| Formula | Space group | System | Method | Result |
|---|---|---|---|---|
| Cu | Fm$\bar{3}$m | Ti-Ti pair (Ti on Cu's site), supercell of 108 sites, pair distance 4.40 Å, ideal sites 4.37 Å apart, 2 shared host neighbours | r2SCAN | local magnetic moment on Ti 0.00 μB |
| RhAl | Pm-3m | Ti on Rh's site at the antiphase boundary on (110), with a shift of 1/2[1-11], after sliding sideways from the ideal structure | r2SCAN | magnetic moment of Ti far from the fault 1.28 μB |